Simulation summary

crystal  space group  theory  result
HgSb2  Cmcm  r²SCAN+rVV10  interband ε2 at 3 eV 13; interband ε2 at 5 eV 3.0
BaS5Sr4  Immm, orthorhombic  r²SCAN+rVV10  Pugh's ratio B/G 1.57; longitudinal wave velocity 5.05 km/s; transverse elastic wave velocity vt 2.97 km/s; average acoustic velocity 3.29 km/s; ΘD 321 K; minimum lattice thermal conductivity κ_min 0.66 W m⁻¹ K⁻¹
Ca2Ga2O9Sn2  Pbcn, orthorhombic  r2SCAN meta-GGA  mean net atomic charge of Ca from Bader analysis 1.62 e; mean net atomic charge of Ga from Bader analysis 1.93 e; mean net atomic charge of Sn from Bader analysis 2.55 e; mean net atomic charge of O from Bader analysis -1.35 e
Cl6MnZn2  C2/c, monoclinic  HSE06 hybrid DFT  calculated smallest direct band-gap energy Eg,dir 4.95 eV
AcGa2Ir2Li  P-3m1, trigonal  r2SCAN meta-GGA  interband ε2 at 3 eV 9.5; interband ε2 at 5 eV 5.4
Ge3La2Pd4Y  P-4m2, tetragonal  r2SCAN meta-GGA  bulk resistivity times mean free path along the axis where the product is largest 27.1 ×10⁻¹⁶ Ω m²
AsOSrTi  P6_3mc, hexagonal  r2SCAN meta-GGA  electric field gradient (EFG) Vzz at strontium nuclei 2.86 ×10²¹ V/m²; Sr quadrupolar asymmetry parameter ηQ 0.02; magnitude of the Sr quadrupole coupling constant 21.1 MHz; highest pure quadrupole resonance frequency of strontium 3.51 MHz; electric field gradient (EFG) Vzz at titanium nuclei -2.93 ×10²¹ V/m²; Ti quadrupolar asymmetry parameter ηQ 0.24
GeLa2Ni  P2_1/m, monoclinic  r2SCAN meta-GGA  bulk resistivity times mean free path along the axis where the product is largest 35.4 ×10⁻¹⁶ Ω m²
Cu2CdTe3O8Cl2  P2/c  r²SCAN+U+rVV10  convex hull distance ΔE_hull 5 meV per atom; density ρ 5.20 g cm⁻³; formation energy per atom including spin-orbit coupling -1.107 eV/atom
MgPd9Te2  P4/mmm, tetragonal  r2SCAN meta-GGA  mean Bader atomic volume of magnesium 5.6 Å3; mean Bader atomic volume of palladium 16.8 Å3; mean Bader atomic volume of tellurium 18.8 Å3
CsCuS6  P-1  r²SCAN+rVV10  electron effective mass m* 1.10 m0
Ag4Al3Ca2Ga  P-4m2, tetragonal  r2SCAN meta-GGA  interband ε2 at 0.5 eV 88; interband ε2 at 0.75 eV 45; interband ε2 at 1 eV 24; interband ε2 at 1.25 eV 19; interband ε2 at 1.5 eV 16; interband ε2 at 2 eV 11
Ba6Bi2PS  P2_1/c, monoclinic  r²SCAN+rVV10  partial DOS of Ba 5d states at EF per eV and Ba atom 0.47; partial DOS of Bi 6s states at EF per eV and Bi atom 0.016; partial DOS of Bi 6p states at EF per eV and Bi atom 0.12; partial DOS of P 3p states at EF per eV and P atom 0.057; partial DOS of S 3p states at EF per eV and S atom 0.028
Al2Br8Na  C2/m, monoclinic  r²SCAN+rVV10  V/N 32 A^3/atom
SSb2Te3Y6  C2/m, monoclinic  r²SCAN+rVV10  interband ε2 at 0.5 eV 44; interband ε2 at 0.75 eV 31; interband ε2 at 1 eV 18; interband ε2 at 1.25 eV 12; interband ε2 at 1.5 eV 6.8; interband ε2 at 2 eV 5.4
Sr2RhO5  Pnma  r2SCAN meta-GGA  largest spin magnetic moment in an atom-centered sphere 1.15 μ_B; energy by which the best altermagnetic configuration is favored over the best non-altermagnetic one -22 meV per magnetic atom